* thallous triiodide in C2/m, monoclinic: r2SCAN+rVV10 crystal density 5.83 g/cm3, formation energy with respect to competing phases 36 meV/atom, atomisation energy per atom 2.03 eV atom⁻¹
* KFeSe2 in C2/m, monoclinic: DFT-r2SCAN formation energy from the elements -0.9 eV atom⁻¹
* Ni2AlTe2 in R-3m: r2SCAN+rVV10 theoretical electronic band gap 0.0 eV
* TiMoB in Cmcm, orthorhombic: DFT-r2SCAN net magnetic moment μ 0.0 Bohr magnetons per atom
* Yb2CdPb in P4/mmm, tetragonal: BEEF-vdW mean atomic volume 29 Å³ per atom
* rubidium ditungstate in P2_1/c, monoclinic: DFT-r2SCAN mean atomic volume 15 Å³ per atom
* MoAlSi in Fdd2: DFT-PBEsol logarithmic average phonon frequency ω_log 24.9 meV, λ⟨ω²⟩ 283 meV²
* AlB2-type TiB2 in P6/mmm, wavelength: 633, thickness: 10: DFT-r2SCAN minimum plasma energy over polarizations 3.55 eV, R(633 nm) 57 %, −ε′/ε″ (633 nm) 0.00, CIELAB lightness 79, a* (redness/greenness) 0.00, b* color value (+ yellow, − blue) 5
* Na3Ba3O4 in P-3m1, trigonal: a learned potential, which relaxed it where DFT didn't MLIP-relaxed volume 21.79 Å³ per atom, formation energy ΔE_f predicted by a machine-learned interatomic potential (MLIP) for its own relaxed structure -2.067 eV atom⁻¹, MLIP E_hull (MLIP-relaxed structure) 83 meV/atom
* CuAu2 in I4/mmm, tetragonal: DFT-PBEsol crystal density 16.70 g/cm3, density of states at the Fermi energy 0.29 per eV per atom
* beta-copper tetraiodomercurate in I-42m, tetragonal: the Wannier-Mott model (on r2SCAN's masses and permittivity) Wannier exciton Bohr radius a_X 21.6 angstrom, Wannier-Mott exciton binding energy 0.051 eV
* LiPt2Be in Fm-3m, cubic: DFT-r2SCAN net magnetic moment μ 0.0 Bohr magnetons per atom